bare Ni(111), ordered monolayer of C6H6O (R-OH → RO* + ½ H2, R = phenyl), 3.85 molecules per nm², 2 per cell by optB88-vdW on rev-vdW-DF2 geometries (remark: not checked against measurements; noisy by about 0.05 eV) => WF of the uncoated surface 5.38 eV
anatase TiO2 with 1 Dy for Ti and 1 F for O in 16 formula units, lowest arrangement found, stress-free, space group Pm, the ideal anatase cell's axes a ≤ b by r2SCAN+rVV10 (remark: not checked against measurements; functionals give different space groups; the cell is polar, so this may be a frozen ferroelectric's response; includes local shifts around the defects) => ionic polarisation using formal charges 2.2 μC/cm²
amorphous oxide with a metal composition of In:Ga:Zn = 2:1:3, O atom (bonded to 3 In and 1 Zn at 2.05 to 2.29 Å), no defects, quench #6 by LAK on r2SCAN geometries (remark: such values missed their lab check; a learned potential made the glass) => NQCC C_Q for ¹⁷O -1.81 MHz
diamond cubic Si (space group Fd-3m), O on Si's site, net spin 0 μB at charge 0 and 1 μB at charge -1 by DFT-HSE06 (remark: it has rearranged away from the named sites) => mass-weighted structural difference ΔQ = (Σ m_i ΔR_i²)^½ between charge states 0 and -1 2.48 amu^½ Å, largest atom displacement on changing charge state, 0/-1 0.21 Å
parallel-aligned GaSe homobilayer with AbbA-BccB stacking order, under a normal load of 1 GPa, stacking sequence read from the bottom, uppercase = anion by HSE06 on r2SCAN+rVV10 geometries (remark: not checked against measurements) => E_VBM relative to the top-surface vacuum level, at k = Γ + 0.14(K − Γ) -5.900 eV, projected weight of the highest-energy valence band state on layer 1 from the bottom 49 %, projected weight of the highest-energy valence band state on layer 2 from the bottom 51 %, conduction band edge at Γ with respect to the vacuum level above the slab -3.525 eV, contribution of layer 1 from the bottom to the conduction band minimum 50 %, contribution of layer 2 from the bottom to the conduction band minimum 50 %
InMe3 adsorbed on chlorinated α-Al2O3(0001), with 5.1 terminal Cl and 5.1 bridging OH per nm², coverage 0.73 per nm², reacted: split into InC2H6Cl (with Cl from the surface, on Cl) and CH3 (on Al), 1 In-C bond opened by r2SCAN+rVV10 (remark: not checked against measurements; other products may be lower) => energy change on reactive adsorption of the gas-phase molecule (negative if exothermic) -1.01 eV
reaction of W(C6H6)2 gas with 9 CH3OH gas to form solid tungsten, 9 CO(g) and 12 CH4(g) by ωB97M(2) with measured sublimation enthalpies (remark: the same calculation in ωB97M-V missed its lab check) => ΔH_rxn(298 K) -4.42 eV
a rearranged form of amorphous SiO2 with free OH, after adsorbing 2.8 HF per nm², 1.45 nm² cell by r2SCAN+rVV10 (remark: a rebuilt layer, which a real surface needn't reach; one patch of a glass that a learned potential made) => vacuum level shift relative to the unmodified surface, referenced to the electrostatic potential deep in the slab 0.38 eV